Simulation summary

When MoSi2 [P4/mmm] is calculated with PBEsol, the lowest zone-center optical phonon frequency (negative if imaginary) is 202.6 cm-1.

When Mg₃Cu₂In [P4/mmm] (-0.75% equibiaxial strain in (001)) is calculated with HSE06 (remark: doubtful: this method may have relaxed the cell to another structure than the given one; without LO-TO splitting), the highest-frequency Γ mode without LO–TO splitting is 255 cm-1.